Calculated properties

beta-InSe by DFT-LDA => lowest optical phonon frequency at Γ (imaginary shown as negative) 22.08 1/cm
intermetallic NbW2Mo (P4mm, tetragonal) by PET-OMat-S (machine-learned potential) => lowest optical phonon frequency at Γ (imaginary shown as negative) 126.8 1/cm